Simulation summary

* PtCu3 [Pm-3m, cubic], lutetium incorporated on the platinum sublattice, 1 out of 8: HSE substitution energy E_sub 0.50 eV
* MoCu2Al6 [P-3m1, trigonal], iron incorporated on the molybdenum sublattice, 1 out of 4: LDA (remark: doubtful: it includes the strain energy of another functional's geometry) substitution energy E_sub -0.46 eV
* chalcopyrite zinc tin arsenide [I-42d, tetragonal], palladium incorporated on the zinc sublattice, 1 out of 8: r2SCAN+rVV10 (remark: doubtful) substitution energy E_sub 1.08 eV
* CdZn3S3Se [P3m1], Mg substituting for Cd (next to 4 S), 1 in 8: r²SCAN substitution energy E_sub -1.77 eV
* PtPd3Te8 [C2/m], Br substituting for Te (site 2 of 3), 1 in 24: rev-vdW-DF2 (remark: doubtful: it includes the strain energy of another functional's geometry) substitution energy E_sub -0.23 eV
* Ba5V5O14 [P-3m1, trigonal], nitrogen incorporated on the oxygen sublattice (2-fold site), 1 out of 14: r²SCAN substitution energy E_sub 3.01 eV
* lonsdaleite germanium, substitutional cobalt atom, 1 out of 48: HSE (remark: doubtful) substitution energy E_sub 2.39 eV
* 2H-niobium disulfide, ruthenium incorporated on the niobium sublattice, 1 out of 8: LDA (remark: doubtful: it includes the strain energy of another functional's geometry) substitution energy E_sub 1.23 eV
* La2NiN2 [I4/mmm], C substituting for N, 1 in 10: OFR2 (remark: doubtful: it includes the strain energy of another functional's geometry) substitution energy E_sub 2.88 eV
* BiSb2Te3 [P-3m1, trigonal], sulfur incorporated on the tellurium sublattice (next to 3 Sb), 1 out of 24: HSE06+D3(BJ) substitution energy E_sub -0.04 eV
* In3GaAs4 [Pmm2, orthorhombic], aluminum incorporated on the indium sublattice (site 2 of 2), 1 out of 12: GGA-PBEsol substitution energy E_sub -0.43 eV
* Al3BP3As [Pmm2], Si substituting for P (next to 2 Al and 2 B), 1 in 12: GGA-PBEsol substitution energy E_sub 1.58 eV